Crystal & Space group & System & Functional & Remark & eQV_zz/h of the ⁹³Nb nucleus [MHz] \\
\hline
monoclinic HfO2 & P21/c & N on O's site next to Nb on Hf's site, charge +1, spin 1/2, on the O site with 3 Hf at a mean 2.08 Å, about C1 symmetry, nucleus: Nb with 6 O at 1.92 to 2.20 Å and 1 N at 2.01 Å, part of the defect, 2.01 Å from the atom with the most spin & DD-PBE0 on HSE06 geometries & not checked against measurements; this charge is never the stable one; the sign means little, as η is near 1 & 52.9 \\